First-principles data

Within r2SCAN with semicore states, an O atom (bonded to 3 In at 2.01 to 2.15 Å) in amorphous In-Ga-Zn oxide (In:Ga:Zn = 2:1:2) (defect-free, quenched sample 4) (remark: such values missed their lab check; a learned potential made the glass) is found to have a ¹⁷O quadrupolar coupling constant C_Q of 4.62 MHz.

The reaction HfH* + Cl* + H2(g) → HfH2* + HCl(g) at a top Hf atom (originally bonded to 4 O and 3 Cl) on m-HfO$_2$(-111) chlorinated to 9.2 Cl per nm² (1.31 nm² surface cell) was studied in HSE06-D3(BJ)//r2SCAN+rVV10 (remark: not checked against measurements; includes the strain of a crowded layer; may include a rearrangement of the surface), where its reaction energy for uptake of the ligand equals 1.27 eV.

An O atom (bonded to 4 In; 2.92 Å from the defect) at an O vacancy holding one H (charge -1; as H on metal; the missing O was bonded to 2 In, 1 Ga and 1 Zn; nearest metals Ga at 2.0 Å, In at 2.2 Å, In at 2.2 Å, Zn at 2.3 Å and In at 3.4 Å) in amorphous 5:1:3 indium-gallium-zinc oxide was studied in LAK on r2SCAN geometries (remark: such values missed their lab check; a learned potential made the glass; it may ionize in a larger cell; metals trap two of the electrons, and in HSE06 such forms are almost never as stable as charge +1), where its ¹⁷O quadrupolar coupling constant C_Q equals -2.28 MHz.

An In atom (neighbours O at 2.00, 2.04, 2.13 and 2.15 Å; nearest metal Ga at 3.07 Å; 5.13 Å from the defect) at an O vacancy (charge +1; the missing O was bonded to 1 In and 2 Zn; nearest metals Zn at 2.1 Å, Zn at 2.2 Å, In at 2.2 Å, Zn at 3.5 Å and In at 5.0 Å) in amorphous InGaZnO4 of low density (5.24 g/cm³) was studied in DFT-r2SCAN (remark: a learned potential made the glass; this form is never the stable one in HSE06), where its atomic s spin population ρ$_s$ in the PAW sphere equals 0.004 electrons, its atomic p spin population (PAW sphere) equals 0.000 electrons and its d component of the site-projected spin magnetisation (PAW sphere) equals 0.001 electrons.

wurtzite AlN alloyed with In at 33.3% of the cation sites ((0001) film, in-plane biaxial strain -1%, a single quasi-random Al$_{32}$In$_{16}$N$_{48}$ configuration) was studied in r2SCAN+rVV10, where its mean BEC of Al perpendicular to c equals 2.57 e, its Z*$_{33}$(Al), mean, with axis 3 along c equals 2.70 e, its mean BEC of In perpendicular to c equals 2.69 e, its Z*$_{33}$(In), mean, with axis 3 along c equals 2.87 e, its mean BEC of N perpendicular to c equals -2.61 e and its Z*$_{33}$(N), mean, with axis 3 along c equals -2.76 e.

Within DFT-HSE06, an interstitial Mo atom in α-aluminum oxide in R-3c (most stable geometry for each charge state) (remark: not checked against measurements) is found to have a (+1/0) CTL above the VBM of 5.99 eV, a linear pressure coefficient of ε(+1/0) − E$_{VBM}$ of -1 meV/GPa and a d[E$_C$ − ε(+1/0)]/dP of 52 meV/GPa.

Within transition-state theory on HSE06-D3(BJ)//r2SCAN+rVV10, the reaction GeH4(g) → GeH3* + H* (dissociative adsorption) at the two atoms of one dimer (bare Ge and bare Ge) on Si$_{0.5}$Ge$_{0.5}$ (001) 2x1, clean, fully strained to Si, in-plane strain −2.0% (2.36 nm² surface cell) (remark: r2SCAN+rVV10 missed its lab check on barriers; one random arrangement of the alloy) is found to have a log10 of the gas-surface reaction rate in s⁻¹ per free site at a reactant gas pressure of 1 Torr and 400 °C of 0.9, a log10 of the gas-surface reaction rate in s⁻¹ per free site at a reactant gas pressure of 1 Torr and 600 °C of 1.4, a log10 of the gas-surface reaction rate in s⁻¹ per free site at a reactant gas pressure of 1 Torr and 800 °C of 1.9, a log10 of the gas-surface reaction rate in s⁻¹ per free site at a reactant gas pressure of 1 Torr and 1000 °C of 2.2, a log10 of the rate constant in s⁻¹ from the adsorbed state at 400 °C of 7.0 and a log10 of the rate constant in s⁻¹ from the adsorbed state at 600 °C of 8.2.

Within scalar-relativistic Hartree-Fock, a pair of neutral Rb and Lu atoms in vacuum (collision treated classically, repulsive wall only, lowest state found, as a function of relative translational energy) (remark: not checked against measurements) is found to have a diffusion cross section at 100 eV of 5.34 Å², a diffusion cross section at 300 eV of 3.24 Å², a diffusion cross section at 1000 eV of 1.78 Å² and a diffusion cross section at 3000 eV of 0.989 Å².